Calculations on the C–C complex (C_N–C_N) in wurtzite AlN (space group P6_3mc) (charge +3, spin 1/2, about Cs symmetry, nucleus: Al with 3 N at 1.81 to 2.19 Å, 2 C at 1.93 to 2.24 Å and 2 Al at 2.61 Å, 2.24 Å from the atom with the most spin) with PBEsol on HSE06 geometries (remark: the isotropic part lacks core polarization) yield an isotropic ²⁷Al hyperfine coupling a of 151 MHz and an axial ²⁷Al hyperfine coupling b (A∥ = a + 2b) of 14.2 MHz.
With HSE06 hybrid DFT, we obtain for the C–Si complex (C_O–Si_Al) in alpha-Al2O3 (space group R-3c) (charge +1, spin 1, about C1 symmetry, nucleus: Al with 5 O at 1.83 to 2.03 Å and 1 C at 2.14 Å, 2.14 Å from the atom with the most spin) (remark: the isotropic part lacks core polarization) an isotropic ²⁷Al hyperfine coupling a of 16.5 MHz and an axial ²⁷Al hyperfine coupling b (A∥ = a + 2b) of 4.07 MHz.